Simulation summary

melt-quenched amorphous InGaZnO₄ (quench rate 3 K/ps), Ga atom (bonded to 4 O; 3.95 Å from the defect) at an O vacancy holding one H (charge -1; as H on metal; the missing O was bonded to 2 Ga and 1 Zn; nearest metals Zn at 1.4 Å, Ga at 1.4 Å, Ga at 2.0 Å, Zn at 3.4 Å and Zn at 3.7 Å)
functional: LAK on r²SCAN geometries
remark: such values missed their lab check; a learned potential made the glass; it may ionize in a larger cell; metals trap two of the electrons, and in HSE06 such forms are almost never as stable as charge +1
C_Q (e²qQ/h) of ⁷¹Ga: -8.9 MHz

amorphous In-Ga oxide (In:Ga = 3:1), Ga atom (bonded to 4 O; 3.51 Å from the defect) at an O vacancy (charge +2; the missing O was bonded to 3 In; nearest metals In at 2.3 Å, In at 2.5 Å, In at 2.6 Å, In at 2.6 Å and Ga at 3.5 Å)
functional: HSE06 on r²SCAN geometries
remark: such values missed their lab check; a learned potential made the glass
C_Q (e²qQ/h) of ⁷¹Ga: -18.3 MHz

a-In–Ga–Zn–O with cation ratio In:Ga:Zn = 1:3:2, Ga atom (bonded to 4 O at 1.82 to 1.86 Å) (the higher in coupling of 2 such), defect-free, melt-quenched sample 4
functional: LAK on r²SCAN geometries
remark: such values missed their lab check; a learned potential made the glass
C_Q (e²qQ/h) of ⁷¹Ga: 13.4 MHz

a-In–Ga–Zn–O with cation ratio In:Ga:Zn = 2:2:1, Ga atom (bonded to 4 O; 3.75 Å from the defect) at interstitial H (charge +1; as a hydroxyl; nearest metals Ga at 2.2 Å, Ga at 2.5 Å, Ga at 2.7 Å, In at 2.8 Å and Ga at 3.3 Å)
functional: DFT (r2SCAN)
remark: such values missed their lab check; a learned potential made the glass
C_Q (e²qQ/h) of ⁷¹Ga: -13.2 MHz
quadrupolar asymmetry: 0.18

amorphous Ga2O3, Ga atom (bonded to 5 O at 1.86 to 2.04 Å), defect-free, quenched sample 4
functional: LAK on r²SCAN geometries
remark: such values missed their lab check; a learned potential made the glass
C_Q (e²qQ/h) of ⁷¹Ga: -17.0 MHz

a-In–Ga–Zn–O with cation ratio In:Ga:Zn = 3:1:2, Ga atom (neighbours O at 1.83, 1.86 and 1.93 Å; H at 1.58 Å; nearest metal Zn at 2.98 Å; 1.58 Å from the defect) at interstitial H (charge -1; as H on metal; nearest metals Ga at 1.6 Å, In at 2.2 Å, Zn at 3.2 Å, Zn at 3.3 Å and Zn at 3.3 Å)
functional: DFT (r2SCAN)
remark: such values missed their lab check; a learned potential made the glass; usually not the lowest form at this charge
C_Q (e²qQ/h) of ⁷¹Ga: -21.1 MHz
quadrupolar asymmetry: 0.78

a-GaZnO (Ga:Zn = 2:1), Ga atom (bonded to 4 O; 3.49 Å from the defect) at interstitial H (charge -1; as H on metal; nearest metals Zn at 1.7 Å, Zn at 1.8 Å, Zn at 1.9 Å, Ga at 3.1 Å and Ga at 3.5 Å)
functional: DFT (r2SCAN)
remark: such values missed their lab check; a learned potential made the glass; usually not the lowest form at this charge; includes a lasting rearrangement of the glass
C_Q (e²qQ/h) of ⁷¹Ga: 12.4 MHz
quadrupolar asymmetry: 0.79

a-In–Ga–Zn–O with cation ratio In:Ga:Zn = 1:2:1, Ga atom (bonded to 4 O; 3.02 Å from the defect) at interstitial H (charge -1; as H on metal; nearest metals Ga at 1.7 Å, Zn at 1.7 Å, Ga at 2.5 Å, Zn at 2.7 Å and Ga at 3.0 Å)
functional: LAK on r²SCAN geometries
remark: such values missed their lab check; a learned potential made the glass; usually not the lowest form at this charge; includes a lasting rearrangement of the glass
C_Q (e²qQ/h) of ⁷¹Ga: -22.5 MHz

amorphous In-Ga-Zn oxide (In:Ga:Zn = 2:1:1), Ga atom (bonded to 4 O; 3.25 Å from the defect) at an O vacancy holding one H (charge -1; as H on metal; the missing O was bonded to 1 Ga and 2 Zn; nearest metals Zn at 1.6 Å, Ga at 1.6 Å, Zn at 2.2 Å, Zn at 2.6 Å and In at 3.3 Å)
functional: LAK on r²SCAN geometries
remark: such values missed their lab check; a learned potential made the glass; the structure isn't a minimum in HSE06; it may ionize in a larger cell; metals trap two of the electrons, and in HSE06 such forms are almost never as stable as charge +1; the sign means little, as η is near 1
C_Q (e²qQ/h) of ⁷¹Ga: 9.8 MHz